First-principles data

With PBEsol, we obtain for interstitial oxygen in a stack of amorphous ZrO2 sandwiched between Pt(111) electrodes (at a depth of 3.7 Å into the electrode from interface 1, 9.9×10¹³ cm⁻²) (remark: one site in one model; only its sign was checked against measurements) a shift of the electron barrier (positive if the effective work function rises) of -0.10 eV.
With HSE06 on r²SCAN geometries, we obtain for an O atom (bonded to 1 In and 3 Zn; 3.73 Å from the defect) at interstitial H (charge +1; as a hydroxyl; nearest metals Ga at 2.3 Å, Zn at 2.5 Å, In at 2.5 Å, Ga at 2.6 Å and Zn at 2.9 Å) in amorphous phase of In-Ga-Zn-O with 2:1:2 cation stoichiometry (remark: such values missed their lab check; a learned potential made the glass) a quadrupole coupling C_Q of ¹⁷O of 1.63 MHz.
With harmonic transition-state theory on rev-vdW-DF2, we obtain for BOH* → OH* + B* on W(110) (remark: this method missed its lab check on barriers) a log10 of the forward rate constant in s⁻¹ (200 °C) of -1.2, a log10 of the forward rate constant in s⁻¹ (300 °C) of 1.1, a log10 of the forward rate constant in s⁻¹ (400 °C) of 2.7 and a log10 of the backward rate constant in s⁻¹ (300 °C, per site at unit coverages) of 3.1.
Calculations on gaseous Ir(allyl)(cod) (cod: 1,5-cyclooctadiene) with PBE0-D3(BJ) yield a shortest Ir-C distance (centre to ligand) of 2.123 Å, a longest Ir-C distance (centre to ligand) of 2.159 Å, an intrinsic atomic orbital charge on the central Ir of 0.63 e and a Bader charge on the central Ir of 0.48 e.
With PBEsol on r²SCAN geometries, we obtain for an Y atom inserted into amorphous SiO2 (in charge state +1, mean value across supercells) (remark: the same calculation in r2SCAN missed its lab check; a learned potential made the glass; a lower path may be missing) a barrier to migrate 10 Å from its lowest site of 3.22 eV.
Calculations on the asymmetric 43.1° grain boundary (3 -15 5)/(13 -9 3) (Σ37) in fluorite NiSi2 with PBEsol + Landauer transport (remark: the same calculation in r2SCAN missed its lab check on pure metals' clean boundaries; a form of nearly equal energy has another resistance) yield a specific resistance of 3.14 fΩ m², a mean electron reflection probability (incident from the (3 -15 5) grain) of 64.0 %, a mean electron reflection probability (incident from the (13 -9 3) grain) of 65.1 % and a Landauer conductance per area of 0.2053 ×10¹⁵ S/m².
Calculations on a near-interface Ge dangling bond with three Ge back-bonds at Al2O3/Ge(001) (0.7 Å into the Ge from interface 1, the upper (001) face of Ge against Al2O3, total charge 0, reaction: Ge-H → bare Ge + H in a nearby bond) with HSE06 (remark: one path at one site in one model; the bonds that change differ from those named; may include a change elsewhere in the stack; not checked against measurements) yield a reaction energy (final less initial state) of 0.87 eV.
With rev-vdW-DF2//r²SCAN+rVV10, we obtain for the reaction O-H* + Ru(EtCp)2 → O-Ru(EtCp)* + EtCpH (Ru(EtCp)2 = bis(ethylcyclopentadienyl)ruthenium) on 4H-SiC(0001) surface with one OH group bonded to each topmost Si (surface cell area 0.98 nm²) (remark: r2SCAN+rVV10 missed its lab check on barriers; a higher saddle may lie on the way; crowded by its periodic images; on the hexagonally stacked one of this polytype's two terraces; the saddle covers only part of the step) an activation barrier (from the adsorbed state) of 2.76 eV and a transition-state energy (relative to the separated reactants) of 2.06 eV.
Calculations on a N substitutional in Ge (germanium) (total spin moment of 0 μB in the +1 charge state and 1 μB in the 0 charge state) with HISS (remark: such values missed their lab check) yield an emission width at 0 K (electron capture at charge +1) of 0.06 eV and an emission width at 0 K (hole capture at charge 0) of 0.06 eV.
With harmonic transition-state theory on rev-vdW-DF2, we obtain for splitting of chemisorbed or physisorbed CCCHCC into CHCC* + C2* on aluminum-terminated θ-CuAl2(001) (remark: this method missed its lab check on barriers) a log10 of the forward rate constant in s⁻¹ (200 °C) of 4.8, a log10 of the forward rate constant in s⁻¹ (300 °C) of 6.0 and a log10 of the forward rate constant in s⁻¹ (400 °C) of 7.0.
With HSE06 on r²SCAN geometries, we obtain for a Zn atom (bonded to 4 O; 3.84 Å from the defect) at interstitial H (charge -1; as a hydroxyl; nearest metals Zn at 2.3 Å, Ga at 2.5 Å, Zn at 2.8 Å, Ga at 2.9 Å and Ga at 3.2 Å) in amorphous-phase InGaZnO4 (remark: such values missed their lab check; a learned potential made the glass; it may ionize in a larger cell; metals trap two of the electrons, and in HSE06 such forms are almost never as stable as charge +1; includes a lasting rearrangement of the glass) a quadrupole coupling C_Q of ⁶⁷Zn of -22.7 MHz.
Calculations on Ce on Si's site in beta-Si3N4 [P63/m] with HSE06 (remark: less sure for a partly filled d or f shell; the carriers may be the host's own; a charge may not be stable; the host's gap may be too narrow; not checked against measurements) yield a transition level above valence band (+1/0) of 0.13 eV and a transition level below conduction band (+1/0) of 5.64 eV.
With ωB97X-D3(BJ), we obtain for gaseous WF3(NH2) (name: amidotrifluorotungsten) a zero-point energy of 0.890 eV, a lowest harmonic wavenumber of 60 cm-1 and a highest harmonic wavenumber of 3671 cm-1.
Calculations on a free pair of neutral zirconium and osmium atoms (most stable electronic state found) with scalar-relativistic r²SCAN yield an energy of the next electron configuration found above the lowest (0.8 Å apart) of 0.21 eV, an energy of the next electron configuration found above the lowest (0.9 Å apart) of 0.65 eV, an energy of the next electron configuration found above the lowest (1 Å apart) of 0.81 eV, an energy of the next electron configuration found above the lowest (1.1 Å apart) of 0.80 eV, an energy of the next electron configuration found above the lowest (1.2 Å apart) of 0.74 eV and an energy of the next electron configuration found above the lowest (1.3 Å apart) of 0.70 eV.
With PBEsol, we obtain for C atoms dispersed at random in the lattice interstices of Rh (rhodium) [Fm-3m, cubic] (concentration of 12.0 per 100 host sites) a typical distance from C to the nearest C of 2.92 Å, a typical distance from C to the nearest Rh of 1.95 Å and a typical distance from Rh to the nearest Rh of 2.62 Å.
Calculations on InAs (F-43m) at a substitutional Si doping level of 6.6×10²⁰ cm⁻³ (In-site dopant fraction x = 3.7%) (ordered array of neutral impurities with -43m local symmetry, at the pure host's r2SCAN+rVV10 lattice parameters) with r²SCAN (remark: not checked against measurements) yield a mean nearest-neighbor distance of Si of 2.430 Å, a displacement of Si from the lattice site of 0.00 Å and a mean nearest-neighbor distance of the replaced atom in the undoped host of 2.634 Å.
With rev-vdW-DF2 on r²SCAN+rVV10 geometries, we obtain for one HCl molecule in low-k organosilicate glass (SiCOH) with a 1:3 CH3:Si ratio (Si30C10O55H30 supercell) (min.-energy site, 1 cell, d(center–nearest atom) = 2.93 Å in pristine glass, min. contact d(H···O) = 1.93 Å) (remark: not checked against measurements; the glass is a bond-switching model) a solution energy (from the free gas, negative if bound) of -0.44 eV.
Calculations on the uptake of dissolved C2H5NO2 by the aqueous [VO2(H2O)4]⁺ cation to form [VO(C2H5NO2)(OH)2(H2O)2]⁺ with loss of one H2O (ligand, in any protonation state: glycinate) with LC-ωPBE-D3(BJ)/SMD//B3LYP-D4 with no outer waters (remark: not checked against measurements, and ωB97M-V/SMD's mean absolute error on binding constants is 8.1 log units) yield a log10 of the equilibrium constant at 25 °C of 5.0.
Calculations on the gas-phase dissociative electron attachment e⁻ + RhH(CO)2 → Rh(CO)2⁻ + H with B2GP-PLYP-D3(BJ)//ωB97X-D3(BJ) (remark: not checked against measurements) yield a thermochemical threshold energy at 0 K of 0.31 eV.
With B2GP-PLYP-D3(BJ)//ωB97X-D3(BJ), we obtain for the gas-phase dissociative electron attachment e⁻ + WO(OMe) → W(OMe)⁻ + O (remark: not checked against measurements) a thermochemical threshold energy at 0 K of 7.19 eV.
Calculations on the reaction Ru(EtCp)(dmpd)* → Ru(EtCp)* + dmpd* on Ru(10-15) (dmpd: 2,4-dimethylpentadienyl) with RPBE//rev-vdW-DF2 (remark: the barrier may be far too high, as the path may not begin at the reactant's lowest pose) yield an activation barrier from the adsorbed reactant of 0.77 eV and an energy of the transition state relative to the gas-phase reactant of -0.77 eV.
With r²SCAN, we obtain for Si (Fd-3m) with Ga on 0.463% of the Si sites (2.3×10²⁰ cm⁻³) (periodic array of neutral dopants, at the undoped r2SCAN lattice, no spin-orbit coupling) (remark: the same calculation in HSE06 missed its lab check) an optical effective mass of the holes of 0.342 m_e and a unscreened plasma energy of 0.961 eV.
With r²SCAN+rVV10, we obtain for an unsupported ultrathin film of alpha-phase Al2O3 (corundum, R-3c) consisting of 12 cation layers parallel to (10-10) (indexed in a 4.8 × 4.8 × 13.0 Å basis, double-sided replacement of oxygen with NH, 3 per side per 62 Å² cell) (remark: not checked against measurements) a spacing between cation layers 1 and 2 (counted from the surface, mean of both faces) of 1.330 Å, a spacing between cation layers 2 and 3 (counted from the surface, mean of both faces) of 1.478 Å, a spacing between cation layers 3 and 4 (counted from the surface, mean of both faces) of 1.313 Å, a spacing between cation layers 4 and 5 (counted from the surface, mean of both faces) of 1.406 Å, a spacing between cation layers 5 and 6 (counted from the surface, mean of both faces) of 1.353 Å and a spacing between cation layers 6 and 7 (counted from the surface, mean of both faces) of 1.385 Å.
With optB88-vdW//rev-vdW-DF2, we obtain for the reaction AlHI* → AlH* + I* on Al-terminated Al3Ti(110) (remark: the same calculation in rev-vdW-DF2 missed its lab check; the top lies below the separated reactants or products) an activation barrier from the adsorbed reactant of 0.11 eV.